First-principles data

According to DFT (r2SCAN), W<sub>6</sub>Mo<sub>2</sub>Cr (Fmmm, orthorhombic) has a field gradient Vzz (Cr) of 0.85 ×10²¹ V/m², a field gradient's asymmetry (Cr) of 0.60, a quadrupole coupling size (Cr) of 3.09 MHz and a highest NQR line (Cr) of 1.63 MHz.
At the DFT (r2SCAN) level, SrPt<sub>2</sub>In<sub>5</sub> (Immm, orthorhombic) shows a field gradient Vzz (Sr) of 6.94 ×10²¹ V/m², a field gradient's asymmetry (Sr) of 0.31, a quadrupole coupling size (Sr) of 51.2 MHz and a highest NQR line (Sr) of 8.47 MHz.
According to DFT (r2SCAN), Y<sub>2</sub>CrCoSi<sub>2</sub>C (Cm, monoclinic) has a field gradient Vzz (Cr) of -4.34 ×10²¹ V/m², a field gradient's asymmetry (Cr) of 0.18, a quadrupole coupling size (Cr) of 15.7 MHz, a highest NQR line (Cr) of 7.92 MHz, a field gradient Vzz (Co) of 2.05 ×10²¹ V/m² and a field gradient's asymmetry (Co) of 0.45.
At the r2SCAN+U level, TlBa<sub>2</sub>Cu<sub>2</sub>AmO<sub>7</sub> (Pmm2, orthorhombic) shows a field gradient Vzz (Cu) of -6.06 ×10²¹ V/m², a field gradient's asymmetry (Cu) of 0.05, a quadrupole coupling size (Cu) of 32.2 MHz and a highest NQR line (Cu) of 16.1 MHz.
According to r2SCAN+rVV10, AuSbBr<sub>4</sub> (C2/c, monoclinic) has a field gradient Vzz (Sb) of 2.65 ×10²¹ V/m², a field gradient's asymmetry (Sb) of 0.11, a quadrupole coupling size (Sb) of 34.8 MHz and a highest NQR line (Sb) of 10.4 MHz.
At the DFT (r2SCAN) level, double perovskite NaLaMgWO<sub>6</sub> (C2/m, monoclinic) shows a field gradient Vzz (W) of 8.97 ×10²¹ V/m² and a field gradient's asymmetry (W) of 0.13.
According to r2SCAN+rVV10, Tl3AtCl2 (C2/c) has a field gradient Vzz (At) of -9.00 ×10²¹ V/m², a field gradient's asymmetry (At) of 0.90, a field gradient Vzz (Cl) of 0.76 ×10²¹ V/m², a field gradient's asymmetry (Cl) of 0.52, a quadrupole coupling size (Cl) of 1.51 MHz and a highest NQR line (Cl) of 0.787 MHz.
At the DFT (r2SCAN) level, KAgSeO4 (P31c) shows a field gradient Vzz (K) of -2.02 ×10²¹ V/m², a field gradient's asymmetry (K) of 0.00, a quadrupole coupling size (K) of 2.95 MHz, a highest NQR line (K) of 1.47 MHz, a field gradient Vzz (Ag) of 9.13 ×10²¹ V/m² and a field gradient's asymmetry (Ag) of 0.00.
According to DFT (r2SCAN), Sc<sub>2</sub>Rh<sub>2</sub>Ga<sub>3</sub> (C2/m, monoclinic) has a field gradient Vzz (Sc) of -2.84 ×10²¹ V/m², a field gradient's asymmetry (Sc) of 0.32, a quadrupole coupling size (Sc) of 15.1 MHz, a highest NQR line (Sc) of 3.20 MHz, a field gradient Vzz (Rh) of 7.83 ×10²¹ V/m² and a field gradient's asymmetry (Rh) of 0.51.
At the DFT (r2SCAN) level, RuIr3Cu2B3 (Amm2) shows a field gradient Vzz (Ru) of -3.35 ×10²¹ V/m², a field gradient's asymmetry (Ru) of 0.65, a quadrupole coupling size (Ru) of 37.3 MHz and a highest NQR line (Ru) of 10.5 MHz.
According to DFT (r2SCAN), AgCrHfSe<sub>4</sub> (Imma, orthorhombic) has a field gradient Vzz (Hf) of -7.47 ×10²¹ V/m², a field gradient's asymmetry (Hf) of 0.65, a quadrupole coupling size (Hf) of 608 MHz and a highest NQR line (Hf) of 125 MHz.
According to DFT (r2SCAN), MgHfIn2 (P4/mmm) has a field gradient Vzz (Mg) of 0.15 ×10²¹ V/m², a field gradient's asymmetry (Mg) of 0.00, a quadrupole coupling size (Mg) of 0.726 MHz, a highest NQR line (Mg) of 0.218 MHz, a field gradient Vzz (Hf) of 19.8 ×10²¹ V/m² and a field gradient's asymmetry (Hf) of 0.00.
According to DFT (r2SCAN), KNaMnH<sub>9</sub> (Pnma, orthorhombic) has a field gradient Vzz (K) of 0.68 ×10²¹ V/m², a field gradient's asymmetry (K) of 0.46, a quadrupole coupling size (K) of 0.995 MHz, a highest NQR line (K) of 0.515 MHz, a field gradient Vzz (Na) of -0.20 ×10²¹ V/m² and a field gradient's asymmetry (Na) of 0.50.
According to r2SCAN+rVV10, C<sub>8</sub>H<sub>11</sub>ClCoN<sub>3</sub>O<sub>5</sub>P (C2/m, monoclinic) has a field gradient Vzz (Cl) of -6.51 ×10²¹ V/m², a field gradient's asymmetry (Cl) of 0.15, a quadrupole coupling size (Cl) of 12.9 MHz and a highest NQR line (Cl) of 6.45 MHz.
According to DFT (r2SCAN), CsZn2HP2O8 (Cmce, no. 64) has a field gradient Vzz (P) of 2.03 ×10²¹ V/m² and a field gradient's asymmetry (P) of 0.09.
At the DFT (r2SCAN) level, KAc(NH<sub>2</sub>)<sub>4</sub> (C2/c, monoclinic) shows a field gradient Vzz (K) of 1.36 ×10²¹ V/m², a field gradient's asymmetry (K) of 0.58, a quadrupole coupling size (K) of 1.99 MHz, a highest NQR line (K) of 1.05 MHz, a field gradient Vzz (Ac) of 10.2 ×10²¹ V/m² and a field gradient's asymmetry (Ac) of 0.69.